{"formula": "bare Cu(111) surface", "case": "ordered monolayer of the alcohol C8H18O (R-OH → RO* + ½ H2, R = octyl), 3.64 molecules per nm², 1 per cell", "xc": "rev-vdW-DF2", "remark": "not checked against measurements", "reaction energy per molecule (from the uncoated surface and the gas, negative if favourable) [eV]": -0.85, "reaction energy per area (from the uncoated surface and the gas, negative if favourable) [eV/nm²]": -3.1, "work function of the uncoated surface [eV]": 5.07}
{"formula": "bare (0001) surface of α-Al₂O₃", "case": "ordered monolayer of the amine C18H39N (R-NH2 → RNH2*, R = octadecyl), 2.56 molecules per nm², 1 per cell", "xc": "optB88-vdW on rev-vdW-DF2 geometries", "remark": "not checked against measurements", "reaction energy per molecule (from the uncoated surface and the gas, negative if favourable) [eV]": -3.91}
{"formula": "bare Mo(110)", "case": "ordered monolayer of the carboxylic acid C12H24O3 (R-COOH → RCOO* + ½ H2, R = 11-hydroxyundecyl), 4.77 molecules per nm², 1 per cell", "xc": "optB88-vdW on rev-vdW-DF2 geometries", "remark": "not checked against measurements; a carboxylate has bent over, and binds through its carbon too", "reaction energy per molecule (from the uncoated surface and the gas, negative if favourable) [eV]": -3.58}
{"formula": "bare W(110) surface", "case": "ordered monolayer of the phosphonic acid C6H6F9O3P (R-PO(OH)2 → RPO3H* + ½ H2, R = 1H,1H,2H,2H-perfluorohexyl), 2.36 molecules per nm², 1 per cell", "xc": "optB88-vdW on rev-vdW-DF2 geometries", "remark": "not checked against measurements", "reaction energy per molecule (from the uncoated surface and the gas, negative if favourable) [eV]": -3.10}